Crystal, Space group, Functional, Result
AgCu5S4, Pmmn, r2SCAN, mean net atomic charge of Ag from Bader analysis 0.42 e; mean net atomic charge of Cu from Bader analysis 0.54 e; mean net atomic charge of S from Bader analysis -0.78 e
MgCdSnO4, Imma, r2SCAN, first-neighbor distance r(Sn–O) 2.03 Å; first-neighbor distance r(Mg–O) 2.10 Å; first-neighbor distance r(Cd–O) 2.15 Å
Li3Dy2HoSe6, C2/m, r2SCAN, effective mass of electrons along the crystallographic b axis 0.40 m_e; electron effective mass along the a axis 0.41 m_e; m_e* (⊥ ab) 0.54 m_e
NiP3O9, P-1, r2SCAN+U shifted to the HSE06 gap, direct absorption edge (α = 10 μm⁻¹) 1.60 eV; ideal solar conversion efficiency of a 0.5 micron thick PV cell without phonon-assisted absorption 30.5 %